Relaxed structures from a DFT study of interstitial O near the interface of HfO2 on Si(001)

They can include metastable forms and reference structures, such as a clean host or a free molecule. Learned potentials proposed many of the starting structures, and made any amorphous part.

A periodic cell (H4Hf39O91Si104, charge +1, net moment 1 μB), relaxed in r2SCAN:
238
Lattice="10.8885 0 0 0 10.8885 0 -0.3885 -0.5417 31.6355" pbc="T T T"
O 1.205 9.197 0.114
Si 7.494 8.238 0.35
O 1.631 2.001 0.398
Si 0.014 10.301 0.386
Si 5.292 10.636 0.408
Si 10.55 5.398 0.538
Si 2.329 8.127 0.633
Si 7.367 3.138 0.692
Si 5.752 4.926 0.694
Si 9.199 9.3 1.633
Si 0.963 1.158 1.674
Si 6.492 1.266 1.795
Si 3.829 9.454 1.836
Si 3.971 3.996 1.863
Si 9.165 4.077 1.885
Si 1.136 6.598 1.907
Si 6.575 6.721 1.915
Si 2.468 -0.005 3.126
Si 10.612 2.618 3.088
Si 10.583 8.027 3.13
Si 7.961 10.776 3.05
Si 5.179 2.586 3.25
Si 2.551 5.285 3.199
Si 5.179 8.084 3.208
Si 7.937 5.438 3.328
Si 9.274 1.258 4.481
Si 1.13 3.943 4.502
Si 1.084 9.458 4.452
Si 6.598 9.461 4.494
Si 3.821 1.257 4.592
Si 6.555 3.989 4.579
Si 3.83 6.713 4.568
Si 9.334 6.747 4.638
Si 5.236 -0.093 5.894
Si 10.642 -0.08 5.861
Si 2.474 2.634 5.925
Si 7.952 2.627 5.894
Si 10.713 5.342 5.905
Si 5.2 5.362 5.93
Si 2.454 8.107 5.866
Si 7.937 8.126 5.915
Si 9.328 3.991 7.245
Si 3.856 9.436 7.233
Si 1.114 1.268 7.255
Si 6.584 1.279 7.272
Si 3.839 4.007 7.295
Si 1.149 6.731 7.28
Si 6.584 6.743 7.256
Si 9.299 9.473 7.279
Si 2.51 -0.077 8.589
Si 5.229 2.648 8.638
Si 10.677 2.651 8.625
Si 7.974 5.382 8.584
Si 5.213 8.09 8.614
Si 10.665 8.099 8.632
Si 7.947 -0.063 8.657
Si 2.509 5.385 8.667
Si 3.845 1.278 9.984
Si 9.325 1.314 9.999
Si 1.14 4.006 10.015
Si 6.621 4.045 9.956
Si 3.897 6.739 10.02
Si 9.313 6.72 9.995
Si 1.173 9.461 9.969
Si 6.559 9.451 9.997
Si 10.729 -0.038 11.323
Si 7.988 2.723 11.332
Si 7.913 8.058 11.339
Si 5.196 -0.066 11.362
Si 2.513 2.644 11.374
Si 5.276 5.368 11.362
Si 10.689 5.383 11.384
Si 2.534 8.122 11.352
Si 6.555 1.399 12.614
Si 9.325 9.464 12.57
Si 3.91 4.003 12.71
Si 1.214 6.742 12.713
Si 1.169 1.298 12.781
Si 9.339 4.037 12.783
Si 6.597 6.704 12.793
Si 3.857 9.46 12.78
Si 7.971 0.025 13.798
Si 10.67 8.131 13.947
Si 5.252 2.677 14.124
Si 2.63 5.391 14.085
Si 5.204 8.067 14.136
Si 2.525 -0.046 14.187
Si -0.14 2.709 14.159
Si 7.978 5.357 14.195
Si 6.67 9.58 15.15
Si 9.229 1.303 15.293
Si 9.454 6.753 15.406
Si 1.103 9.405 15.424
Si 1.302 4.075 15.516
Si 3.949 1.291 15.567
Si 6.58 4.01 15.597
Si 3.909 6.705 15.634
Si 8.117 8.345 16.432
Si 10.323 10.599 16.564
Si 5.554 -0.016 16.75
Si 0.329 5.856 16.706
Si 1.972 7.606 16.655
Si 7.678 2.287 16.775
Si 2.915 2.961 16.899
Si 5.148 5.2 17.109
O 9.173 9.49 17.214
O 6.636 1.105 17.336
O 6.987 7.655 17.339
O 4.041 4.008 17.606
O 10.592 0.43 18.032
H 8.383 2.839 17.961
O 5.013 9.904 17.983
H 2.152 8.032 18.062
O -0.015 5.414 18.226
O 2.364 2.34 18.315
O 5.746 5.76 18.537
Hf 5.988 8.025 19.027
Hf 9.222 10.254 19.323
O 7.726 8.995 19.415
Hf 0.996 1.406 19.466
O 3.923 7.932 19.578
O 1.688 10.318 19.566
Hf 3.696 10.035 19.719
O 10.584 2.854 19.807
O 8.091 0.931 19.914
O 8.603 6.172 19.865
O 4.323 1.104 19.954
Hf 10.139 4.875 19.972
O 5.977 3.041 20.056
Hf 3.932 3.212 20.151
O 10.129 8.776 20.317
Hf 6.849 4.99 20.441
O 2.493 4.606 20.464
O 5.509 9.779 20.64
O 8.516 3.8 20.654
O 6.534 7.154 20.749
O 10.495 0.401 20.814
Hf 6.247 0.98 20.793
O 4.833 5.105 21.041
O 2.08 2.007 21.081
Hf 3.34 6.658 21.109
Hf 8.408 7.86 21.175
Hf 9.229 2.046 21.393
Hf 0.87 9.615 21.498
O 0.371 5.289 21.56
O 1.53 7.677 21.561
O 2.956 10.115 21.665
O 7.686 9.901 21.884
O 7.339 1.992 22.223
O 4.02 2.959 22.22
Hf 1.7 3.833 22.285
O 4.447 7.688 22.323
O 9.176 6.358 22.442
O 6.932 4.962 22.509
O 5.27 0.533 22.648
O -0.202 2.855 22.593
Hf 3.239 0.93 22.735
Hf 5.739 9.136 22.719
O 3.032 5.508 22.9
O 10.214 8.745 22.864
Hf 0.197 6.782 22.995
Hf 5.018 4.605 23.168
O 7.447 7.963 23.243
O 1.063 -0.214 23.322
O 9.218 0.832 23.472
O 2.063 2.306 23.721
Hf 8.659 9.788 23.702
Hf 7.899 6.02 24.048
Hf 0.229 1.545 24.135
O 0.912 5.071 24.106
Hf 6.899 1.528 24.158
O 1.679 7.807 24.31
O 5.878 3.238 24.391
O 6.741 10.407 24.392
O 3.37 -0.154 24.501
O 5.814 5.989 24.546
O 5.026 8.639 24.72
Hf 2.657 6.105 24.918
O 9.998 6.659 24.861
O 3.715 4.369 25.009
Hf 1.728 9.654 25.24
O 8.618 4.457 25.436
O 0.196 2.896 25.638
O 5.312 1.325 25.665
O 8.902 9.714 25.715
O 0.877 0.508 25.843
O 7.725 7.143 25.8
O 8.073 1.592 25.877
Hf -0.252 4.874 25.855
Hf 4.856 10.301 25.891
Hf 5.744 7.311 26.063
Hf 4.561 3.086 26.186
O 1.474 5.806 26.544
O 3.728 6.905 26.458
Hf 9.481 7.881 26.511
O 0.408 8.811 26.676
O 3.137 9.523 26.76
Hf 8.053 3.274 27.073
O 6.104 4.017 27.067
O 6.271 9.215 27.055
O 2.73 2.772 27.29
Hf 8.127 -0.111 27.398
Hf 0.703 1.822 27.417
O 9.942 6.163 27.585
O 10.107 3.471 27.742
O 9.953 0.547 27.889
O 4.611 0.332 27.991
O 6.235 6.721 28.038
Hf 2.47 6.712 28.122
O 7.287 1.706 28.215
O 8.993 8.941 28.206
O 1.551 0.135 28.494
O 3.902 5.356 28.561
Hf 0.012 9.708 28.704
Hf 3.215 9.925 28.782
O 7.999 4.435 28.891
Hf 6.017 4.966 28.981
O 1.677 8.432 28.981
Hf 2.928 3.712 29.138
O 1.323 5.247 29.073
O 4.335 8.29 29.127
O 4.871 2.948 29.176
Hf 10.074 4.997 29.172
Hf 6.319 8.446 29.157
O 7.009 10.368 29.245
Hf 5.762 1.116 29.369
O 1.168 2.431 29.407
O 7.295 7.194 30.443
O 10.216 10.232 30.505
O 4.38 -0.111 30.601
O 5.314 5.004 30.827
H 7.3 2.262 30.869
Si 1.185 2.685 31.016
O 9.654 5.82 30.965
O 2.56 3.525 31.119
H 2.615 6.942 31.104
O -0.138 3.629 31.171
O 5.994 8.928 31.526

A periodic cell (H4Hf39O91Si104, charge +2), relaxed in r2SCAN:
238
Lattice="10.8885 0 0 0 10.8885 0 -0.3885 -0.5417 31.6355" pbc="T T T"
O 1.153 9.188 0.054
Si 7.495 8.24 0.339
Si 10.865 10.304 0.368
Si 5.26 10.6 0.38
O 1.709 1.914 0.548
Si 7.376 3.158 0.646
Si 5.842 5.025 0.643
Si 10.551 5.373 0.582
Si 2.274 8.133 0.614
Si 3.868 4.176 1.496
Si 9.154 9.334 1.616
Si 6.444 1.278 1.713
Si 0.91 1.076 1.755
Si 3.782 9.444 1.82
Si 9.144 4.057 1.898
Si 1.062 6.656 1.925
Si 6.607 6.758 1.938
Si 4.978 2.6 3.005
Si 7.896 10.801 3.022
Si 10.563 2.59 3.104
Si 2.497 5.295 3.109
Si 10.5 8.055 3.136
Si 5.143 8.084 3.188
Si 2.412 10.815 3.167
Si 7.911 5.423 3.332
Si 6.407 3.982 4.446
Si 3.767 1.282 4.527
Si 9.203 1.251 4.478
Si 1.104 3.942 4.46
Si 3.788 6.696 4.521
Si 1.013 9.428 4.48
Si 6.552 9.473 4.471
Si 9.285 6.748 4.643
Si 5.187 -0.066 5.847
Si 7.828 2.632 5.815
Si 2.401 8.071 5.847
Si 10.581 -0.08 5.863
Si 2.434 2.639 5.895
Si 10.682 5.34 5.877
Si 5.144 5.351 5.889
Si 7.885 8.135 5.902
Si 1.067 1.275 7.23
Si 6.528 1.283 7.25
Si 9.247 3.991 7.175
Si 6.531 6.739 7.223
Si 3.807 9.441 7.183
Si 3.795 4.005 7.274
Si 1.107 6.713 7.277
Si 9.249 9.47 7.277
Si 2.466 -0.077 8.559
Si 7.899 -0.055 8.639
Si 5.185 2.651 8.623
Si 10.609 2.659 8.579
Si 7.93 5.386 8.55
Si 5.165 8.097 8.578
Si 10.625 8.095 8.619
Si 2.471 5.378 8.658
Si 6.585 4.048 9.934
Si 3.803 1.275 9.963
Si 9.284 1.318 9.978
Si 1.085 4.002 9.987
Si 3.86 6.746 9.999
Si 9.272 6.716 9.975
Si 1.138 9.463 9.951
Si 6.515 9.451 9.973
Si 5.161 -0.063 11.345
Si 10.695 -0.033 11.304
Si 2.468 2.644 11.349
Si 7.956 2.73 11.316
Si 5.245 5.377 11.342
Si 2.503 8.128 11.338
Si 7.876 8.063 11.318
Si 10.653 5.386 11.368
Si 6.526 1.401 12.599
Si 9.294 9.467 12.553
Si 3.875 4.005 12.684
Si 1.185 6.744 12.698
Si 1.138 1.3 12.768
Si 9.312 4.041 12.772
Si 6.569 6.709 12.778
Si 3.829 9.464 12.769
Si 7.948 0.032 13.788
Si 10.645 8.136 13.933
Si 5.223 2.684 14.106
Si 2.608 5.396 14.072
Si 5.183 8.074 14.127
Si 2.502 -0.039 14.176
Si -0.162 2.715 14.15
Si 7.955 5.367 14.184
Si 6.653 9.585 15.146
Si 9.211 1.307 15.286
Si 9.437 6.758 15.4
Si 1.082 9.409 15.411
Si 1.288 4.078 15.512
Si 3.932 1.295 15.56
Si 6.559 4.016 15.581
Si 3.893 6.708 15.626
Si 8.112 8.36 16.428
Si 10.316 -0.278 16.562
Si 1.958 7.614 16.646
Si 5.542 -0.007 16.747
Si 0.317 5.862 16.7
Si 7.661 2.297 16.764
Si 2.911 2.97 16.898
Si 5.144 5.209 17.107
O 9.166 9.504 17.216
O 6.62 1.117 17.335
O 6.987 7.674 17.346
O 4.04 4.015 17.614
H 8.364 2.855 17.948
O 10.602 0.436 18.033
O 5.011 9.919 17.994
H 2.145 8.043 18.053
O -0.015 5.418 18.225
O 2.376 2.348 18.325
O 5.753 5.766 18.536
Hf 6 8.039 19.033
Hf 9.236 10.258 19.327
O 7.742 9.001 19.43
Hf 1.01 1.409 19.469
O 3.934 7.946 19.591
O 1.701 10.325 19.579
Hf 3.708 10.045 19.729
O 10.607 2.863 19.829
O 8.11 0.937 19.926
O 8.624 6.182 19.879
O 4.33 1.117 19.977
Hf 10.161 4.883 19.977
O 5.99 3.05 20.06
Hf 3.943 3.224 20.138
O 10.147 8.786 20.328
Hf 6.867 5.003 20.435
O 2.514 4.62 20.474
O 8.534 3.809 20.651
O 5.525 9.795 20.651
O 10.512 0.41 20.83
Hf 6.264 1.003 20.794
O 6.552 7.163 20.756
O 4.854 5.116 21.046
O 2.097 2.023 21.089
Hf 3.358 6.668 21.114
Hf 8.43 7.861 21.183
Hf 9.253 2.06 21.399
Hf 0.88 9.627 21.512
O 0.394 5.289 21.576
O 1.548 7.688 21.575
O 2.96 10.135 21.683
O 7.712 9.895 21.902
O 7.363 2.007 22.229
O 4.042 2.975 22.225
Hf 1.725 3.836 22.29
O 4.467 7.698 22.332
O 6.958 4.974 22.511
O 9.205 6.359 22.46
O -0.183 2.86 22.623
O 5.304 0.553 22.658
Hf 3.274 0.95 22.734
Hf 5.765 9.139 22.717
O 3.059 5.52 22.912
O 10.232 8.741 22.877
Hf 0.228 6.787 23.002
Hf 5.044 4.613 23.161
O 7.469 7.955 23.26
O 1.049 -0.217 23.367
O 9.227 0.845 23.51
O 2.085 2.308 23.734
Hf 8.683 9.792 23.712
O 0.952 5.076 24.129
Hf 7.931 6.019 24.055
Hf 6.931 1.53 24.158
Hf 0.252 1.56 24.165
O 1.708 7.809 24.33
O 5.927 3.26 24.407
O 6.761 10.41 24.404
O 3.399 -0.156 24.491
O 5.845 5.985 24.562
O 5.053 8.639 24.723
Hf 2.697 6.119 24.931
O 10.037 6.653 24.878
O 3.738 4.37 25.01
Hf 1.752 9.669 25.234
O 8.674 4.446 25.499
O 5.32 1.334 25.648
O 0.228 2.898 25.696
O 8.916 9.705 25.733
O 7.767 7.137 25.814
O 0.959 0.549 25.887
O 8.09 1.57 25.908
Hf -0.189 4.886 25.863
Hf 4.889 10.308 25.88
Hf 5.785 7.322 26.055
Hf 4.619 3.105 26.167
O 3.779 6.906 26.474
Hf 9.523 7.881 26.518
O 1.537 5.796 26.587
O 0.426 8.85 26.673
O 3.17 9.535 26.751
Hf 8.132 3.236 27.106
O 6.161 3.947 27.123
O 6.302 9.218 27.069
Hf 8.162 -0.134 27.419
O 2.813 2.802 27.396
Hf 0.76 1.803 27.471
O 10.023 6.158 27.606
O 10.001 0.542 27.897
O 10.199 3.408 27.859
O 4.656 0.333 27.999
O 6.291 6.711 28.031
Hf 2.567 6.688 28.154
O 9.039 8.929 28.223
O 7.336 1.677 28.26
O 1.583 0.137 28.538
O 3.987 5.278 28.512
Hf 0.043 9.695 28.727
Hf 3.243 9.907 28.763
O 8.078 4.435 28.894
Hf 6.112 4.975 28.976
O 1.702 8.412 28.963
O 4.326 8.224 29.087
Hf 3.045 3.674 29.207
Hf 10.159 4.993 29.178
O 1.441 5.197 29.169
Hf 6.322 8.426 29.161
O 7.042 10.326 29.283
Hf 5.81 1.073 29.398
O 4.93 2.918 29.376
O 1.404 2.407 29.609
O 7.343 7.202 30.438
O 10.209 10.295 30.503
O 4.356 -0.165 30.567
H 7.371 2.295 30.843
O 5.349 5.134 30.794
O 9.675 5.746 30.968
H 2.569 6.912 31.11
Si 1.259 2.614 31.203
O -0.02 3.593 31.309
O 5.943 8.873 31.501
O 2.68 3.412 31.56

A periodic cell (H4Hf39O91Si104), relaxed in r2SCAN:
238
Lattice="10.8885 0 0 0 10.8885 0 -0.3885 -0.5417 31.6355" pbc="T T T"
O 1.212 9.175 0.129
O 1.477 1.956 0.254
Si 7.442 8.158 0.344
Si 0.01 10.268 0.4
Si 5.307 10.626 0.418
Si 10.536 5.419 0.534
Si 2.339 8.104 0.64
Si 7.332 3.12 0.71
Si 5.617 4.819 0.752
Si 0.971 1.167 1.641
Si 9.191 9.227 1.607
Si 6.511 1.236 1.822
Si 3.846 3.702 1.801
Si 3.843 9.438 1.835
Si 9.16 4.067 1.867
Si 1.184 6.54 1.913
Si 6.511 6.65 1.897
Si 7.987 10.733 3.039
Si 2.499 0.024 3.092
Si 10.636 2.622 3.07
Si 10.618 7.992 3.114
Si 2.639 5.193 3.156
Si 5.186 8.062 3.213
Si 5.229 2.603 3.276
Si 7.934 5.425 3.316
Si 1.118 9.459 4.418
Si 9.306 1.24 4.459
Si 1.159 3.944 4.485
Si 3.83 6.675 4.548
Si 6.615 9.438 4.49
Si 3.866 1.249 4.584
Si 6.6 3.961 4.604
Si 9.35 6.726 4.621
Si 10.673 -0.093 5.843
Si 2.478 8.094 5.841
Si 2.496 2.617 5.908
Si 8 2.605 5.9
Si 5.223 5.348 5.92
Si 10.733 5.324 5.893
Si 7.959 8.106 5.906
Si 5.255 10.775 5.892
Si 1.141 1.254 7.247
Si 9.365 3.97 7.249
Si 3.876 9.415 7.226
Si 6.61 1.263 7.263
Si 3.859 3.992 7.281
Si 1.168 6.725 7.261
Si 6.605 6.726 7.251
Si 9.323 9.462 7.264
Si 2.532 -0.093 8.582
Si 7.97 -0.077 8.648
Si 5.25 2.634 8.626
Si 10.711 2.634 8.628
Si 7.996 5.362 8.576
Si 5.234 8.074 8.61
Si 10.685 8.087 8.62
Si 2.528 5.375 8.652
Si 6.638 4.03 9.949
Si 3.865 1.265 9.975
Si 9.346 1.3 9.993
Si 1.166 3.996 10.012
Si 3.915 6.725 10.012
Si 9.332 6.707 9.985
Si 1.191 9.45 9.962
Si 6.58 9.438 9.991
Si 10.747 -0.051 11.319
Si 8.005 2.709 11.326
Si 7.932 8.044 11.333
Si 2.551 8.11 11.345
Si 5.215 -0.078 11.357
Si 2.538 2.634 11.37
Si 5.293 5.354 11.357
Si 10.707 5.371 11.378
Si 6.571 1.388 12.612
Si 9.341 9.453 12.567
Si 3.929 3.991 12.71
Si 1.229 6.733 12.709
Si 1.187 1.288 12.775
Si 9.354 4.027 12.777
Si 6.613 6.692 12.787
Si 3.872 9.45 12.775
Si 7.984 0.011 13.797
Si 10.685 8.122 13.947
Si 5.269 2.667 14.125
Si 2.643 5.381 14.081
Si 5.219 8.056 14.131
Si 2.54 -0.056 14.185
Si -0.125 2.698 14.153
Si 7.992 5.346 14.193
Si 6.68 9.569 15.151
Si 9.243 1.292 15.289
Si 9.464 6.747 15.405
Si 1.114 9.398 15.426
Si 1.311 4.068 15.513
Si 3.961 1.284 15.567
Si 6.593 4.003 15.6
Si 3.921 6.696 15.63
Si 8.127 8.338 16.437
Si 10.332 10.592 16.569
Si 5.563 -0.023 16.749
Si 0.337 5.849 16.706
Si 1.984 7.597 16.653
Si 7.693 2.278 16.772
Si 2.921 2.954 16.896
Si 5.153 5.193 17.11
O 9.181 9.484 17.219
O 6.652 1.094 17.332
O 6.999 7.648 17.348
O 4.045 4.002 17.602
O 10.592 0.429 18.035
H 8.399 2.823 17.959
O 5.018 9.9 17.985
H 2.168 8.021 18.061
O -0.015 5.416 18.227
O 2.356 2.335 18.306
O 5.742 5.758 18.54
Hf 5.985 8.027 19.027
Hf 9.219 10.262 19.328
O 7.718 9.007 19.42
Hf 0.994 1.416 19.471
O 3.922 7.937 19.584
O 1.687 10.325 19.571
Hf 3.697 10.044 19.725
O 10.579 2.862 19.805
O 8.087 0.939 19.92
O 8.602 6.18 19.874
O 4.33 1.111 19.95
Hf 10.135 4.883 19.976
O 5.978 3.049 20.07
Hf 3.934 3.218 20.175
O 10.118 8.786 20.329
O 2.491 4.614 20.472
Hf 6.845 4.995 20.455
O 5.504 9.784 20.647
O 8.514 3.808 20.662
O 6.528 7.156 20.747
O 10.491 0.411 20.815
Hf 6.246 0.976 20.81
O 2.083 2.02 21.081
O 4.829 5.111 21.056
Hf 3.342 6.669 21.124
Hf 8.393 7.874 21.184
Hf 9.221 2.052 21.401
Hf 0.87 9.627 21.504
O 0.363 5.308 21.562
O 1.529 7.688 21.568
O 2.96 10.123 21.667
O 7.672 9.928 21.891
O 7.333 1.999 22.239
O 4.025 2.962 22.235
Hf 1.69 3.852 22.292
O 4.445 7.704 22.333
O 6.929 4.971 22.52
O 9.167 6.383 22.452
O -0.209 2.872 22.586
O 5.254 0.535 22.655
Hf 5.725 9.163 22.742
Hf 3.223 0.937 22.752
O 3.031 5.512 22.914
O 10.216 8.771 22.88
Hf 0.19 6.8 23.006
Hf 5.016 4.612 23.194
O 7.438 7.987 23.242
O 1.078 -0.185 23.307
O 9.223 0.843 23.468
O 2.053 2.33 23.721
Hf 8.649 9.805 23.712
Hf 0.222 1.561 24.133
O 0.9 5.088 24.108
Hf 7.892 6.038 24.06
Hf 6.896 1.556 24.186
O 1.676 7.822 24.312
O 5.888 3.267 24.423
O 6.737 10.435 24.405
O 3.359 -0.128 24.519
O 5.806 6.019 24.545
O 5.014 8.673 24.73
Hf 2.647 6.112 24.932
O 9.989 6.681 24.868
O 3.723 4.385 25.041
Hf 1.72 9.663 25.255
O 8.604 4.486 25.436
O 0.181 2.916 25.625
O 5.303 1.356 25.695
O 8.894 9.74 25.721
O 0.849 0.514 25.832
O 7.713 7.175 25.797
O 8.073 1.629 25.883
Hf -0.269 4.895 25.872
Hf 4.838 10.331 25.919
Hf 5.731 7.335 26.072
Hf 4.565 3.118 26.251
O 1.462 5.829 26.549
O 3.715 6.934 26.454
Hf 9.468 7.901 26.521
O 0.4 8.82 26.677
O 3.117 9.548 26.773
Hf 8.028 3.316 27.093
O 6.11 4.094 27.091
O 6.252 9.235 27.061
O 2.699 2.799 27.27
Hf 8.112 -0.088 27.407
Hf 0.682 1.85 27.399
O 9.918 6.187 27.59
O 10.087 3.52 27.717
O 9.935 0.574 27.896
O 4.599 0.337 28.007
O 6.218 6.755 28.035
Hf 2.467 6.755 28.133
O 7.269 1.73 28.212
O 8.979 8.963 28.209
O 1.537 0.165 28.493
O 3.895 5.398 28.573
Hf -0.002 9.734 28.711
Hf 3.194 9.959 28.811
O 7.989 4.451 28.922
Hf 6.012 5.023 29.05
O 1.659 8.467 28.993
O 4.839 2.951 29.078
Hf 2.903 3.751 29.124
O 1.304 5.3 29.064
O 4.299 8.296 29.105
O 6.994 -0.501 29.242
Hf 10.062 5.026 29.194
Hf 6.279 8.464 29.171
O 1.111 2.478 29.344
Hf 5.753 1.144 29.388
O 7.154 7.076 30.424
O 10.204 10.189 30.511
O 4.388 -0.123 30.601
H 7.25 2.249 30.871
O 5.22 4.886 30.855
Si 1.11 2.701 30.957
O 9.64 5.873 30.977
O 2.468 3.559 31.058
O -0.205 3.668 31.098
H 2.625 6.944 31.095
O 6.003 8.91 31.497

A periodic cell (H4Hf39O91Si104, charge +2), relaxed in r2SCAN:
238
Lattice="10.8885 0 0 0 10.8885 0 -0.3885 -0.5417 31.6355" pbc="T T T"
O 1.086 9.088 0.118
Si 2.217 3.084 0.268
Si 7.518 8.317 0.348
Si 10.836 10.236 0.437
Si 5.236 10.64 0.398
O 1.849 1.543 0.539
Si 5.998 5.018 0.561
Si 10.776 5.155 0.631
Si 7.362 3.053 0.711
Si 2.254 8.076 0.667
O 4.392 4.839 0.761
Si 9.135 9.331 1.706
Si 0.964 0.94 1.817
Si 6.412 1.239 1.825
Si 3.785 9.41 1.828
Si 3.587 3.952 1.924
Si 9.213 3.954 1.88
Si 6.659 6.757 1.9
Si 1.072 6.607 2.018
Si 10.608 2.514 3.133
Si 7.883 10.776 3.112
Si 5.05 2.584 3.202
Si 5.158 8.034 3.186
Si 10.507 8.026 3.191
Si 7.972 5.388 3.287
Si 2.443 10.73 3.26
Si 2.431 5.325 3.383
Si 9.237 1.216 4.535
Si 6.494 3.981 4.519
Si 6.539 9.418 4.519
Si 3.772 1.231 4.622
Si 1.044 3.891 4.59
Si 3.825 6.712 4.63
Si 1.032 9.371 4.56
Si 9.287 6.7 4.675
Si 7.88 2.612 5.88
Si 2.424 8.055 5.947
Si 7.886 8.087 5.939
Si 5.196 10.772 5.919
Si 10.598 10.767 5.922
Si 2.432 2.596 5.974
Si 5.188 5.332 5.951
Si 10.647 5.306 5.969
Si 1.07 1.237 7.301
Si 6.55 1.253 7.289
Si 3.817 3.975 7.315
Si 9.246 3.962 7.275
Si 1.117 6.673 7.335
Si 6.548 6.715 7.293
Si 3.815 9.425 7.274
Si 9.256 9.425 7.315
Si 2.472 -0.098 8.631
Si 10.623 2.628 8.646
Si 7.93 5.361 8.627
Si 5.177 8.07 8.642
Si 7.914 -0.09 8.677
Si 5.201 2.619 8.662
Si 2.487 5.34 8.705
Si 10.634 8.062 8.665
Si 3.815 1.256 10.012
Si 9.291 1.284 10.024
Si 1.102 3.971 10.038
Si 6.584 4.018 9.987
Si 3.868 6.714 10.046
Si 9.284 6.691 10.028
Si 1.141 9.432 9.999
Si 6.528 9.427 10.02
Si 10.703 -0.061 11.346
Si 5.17 -0.088 11.384
Si 2.482 2.62 11.398
Si 7.961 2.701 11.353
Si 5.248 5.347 11.388
Si 10.667 5.358 11.409
Si 7.887 8.038 11.361
Si 2.509 8.099 11.376
Si 6.529 1.379 12.632
Si 9.302 9.443 12.59
Si 3.88 3.983 12.729
Si 1.193 6.719 12.732
Si 1.145 1.274 12.803
Si 9.319 4.013 12.802
Si 6.575 6.683 12.813
Si 3.835 9.439 12.799
Si 7.954 0.012 13.81
Si 10.654 8.112 13.961
Si 5.229 2.661 14.138
Si 2.612 5.377 14.105
Si 2.509 -0.064 14.203
Si -0.157 2.691 14.178
Si 7.962 5.339 14.209
Si 5.188 8.051 14.152
Si 6.659 9.564 15.158
Si 9.211 1.287 15.306
Si 9.445 6.731 15.417
Si 1.091 9.385 15.434
Si 1.286 4.06 15.534
Si 3.933 1.273 15.583
Si 6.567 3.991 15.605
Si 3.896 6.692 15.65
Si 8.115 8.33 16.43
Si 10.314 10.583 16.564
Si 0.323 5.848 16.718
Si 1.963 7.595 16.672
Si 5.548 -0.029 16.753
Si 7.664 2.273 16.788
Si 2.911 2.957 16.904
Si 5.144 5.189 17.112
O 9.167 9.475 17.22
O 6.981 7.627 17.328
O 6.62 1.092 17.356
O 4.04 3.998 17.63
O 10.589 0.416 18.034
H 8.368 2.83 17.971
O 5.016 9.882 17.989
H 2.136 8.021 18.081
O -0.011 5.421 18.247
O 2.368 2.354 18.336
O 5.746 5.749 18.544
Hf 5.988 8.019 19.002
Hf 9.217 10.24 19.319
O 7.726 8.976 19.397
Hf 0.985 1.406 19.45
O 3.931 7.932 19.589
O 1.695 10.321 19.561
Hf 3.7 10.034 19.712
O 10.577 2.86 19.784
O 8.081 0.928 19.894
O 4.309 1.111 19.93
O 8.604 6.171 19.858
O 5.963 3.047 20.023
Hf 10.146 4.882 19.981
Hf 3.918 3.216 20.105
O 10.135 8.769 20.32
Hf 6.843 4.996 20.411
O 2.511 4.626 20.466
O 8.506 3.806 20.624
O 5.52 9.804 20.638
O 6.529 7.152 20.739
O 10.492 0.405 20.8
Hf 6.23 1.008 20.752
O 2.074 2.019 21.072
O 4.849 5.106 21.051
Hf 3.377 6.671 21.122
Hf 8.405 7.844 21.152
Hf 9.214 2.051 21.346
Hf 0.885 9.627 21.475
O 0.399 5.311 21.565
O 1.567 7.691 21.573
O 2.971 10.129 21.661
O 7.728 9.873 21.846
O 7.319 2.013 22.182
O 4.02 2.962 22.203
Hf 1.725 3.85 22.265
O 4.461 7.716 22.337
O 9.209 6.37 22.444
O -0.21 2.891 22.537
O 6.951 4.959 22.508
O 5.267 0.549 22.643
Hf 3.225 0.954 22.724
Hf 5.759 9.166 22.693
O 3.095 5.496 22.935
O 10.275 8.76 22.884
Hf 0.242 6.809 22.989
Hf 5.044 4.586 23.161
O 7.462 7.96 23.233
O 1.073 -0.175 23.278
O 9.201 0.846 23.405
O 2.045 2.339 23.713
Hf 8.685 9.785 23.661
Hf 0.197 1.581 24.045
Hf 7.92 6.027 24.02
Hf 6.901 1.494 24.096
O 0.985 5.105 24.111
O 1.738 7.811 24.332
O 6.775 10.389 24.326
O 5.878 3.21 24.394
O 3.331 -0.099 24.524
O 5.794 6.018 24.526
O 5.002 8.69 24.724
Hf 2.758 6.119 24.945
O 10.058 6.705 24.858
O 3.739 4.345 25.143
Hf 1.698 9.653 25.215
O 8.717 4.498 25.399
O 0.064 2.911 25.575
O 5.377 1.294 25.69
O 8.9 9.733 25.684
O 0.787 0.513 25.765
O 8.105 1.577 25.809
Hf -0.152 4.95 25.804
O 7.76 7.147 25.781
Hf 4.771 10.32 25.917
Hf 5.796 7.375 26.021
Hf 4.723 3.082 26.238
O 3.801 6.96 26.508
Hf 9.499 7.928 26.5
O 1.569 5.848 26.579
O 0.396 8.879 26.679
O 6.315 4.129 26.839
O 3.045 9.593 26.795
Hf 8.183 3.264 26.969
O 6.282 9.293 27.033
Hf 8.059 -0.096 27.322
Hf 0.635 1.766 27.273
O 2.465 2.786 27.373
O 10.023 6.212 27.539
O 10.251 3.401 27.847
O 9.884 0.566 27.878
O 4.527 0.385 27.982
O 6.272 6.824 28.02
O 7.248 1.764 28.125
Hf 2.57 6.828 28.16
O 8.955 8.983 28.19
O 1.456 0.316 28.609
O 4.884 3.063 28.641
O 8.095 4.484 28.718
O 3.955 5.48 28.723
Hf 6.102 4.983 28.756
Hf -0.067 9.784 28.755
Hf 3.14 10.027 28.848
Hf 2.893 3.785 29.024
O 1.638 8.53 28.995
Hf 10.095 5.013 29.084
O 1.372 5.197 29.095
O 4.279 8.36 29.072
O 6.934 -0.425 29.208
Hf 6.302 8.516 29.174
Hf 5.729 1.203 29.295
O 7.451 7.389 30.431
O 2.668 2.571 30.518
O 4.373 -0.08 30.582
O 10.152 10.216 30.563
O 5.884 4.888 30.67
H 7.226 2.15 30.867
O 9.807 5.425 30.985
H 2.514 6.877 31.125
O 5.931 8.926 31.496
O 0.488 3.447 31.608
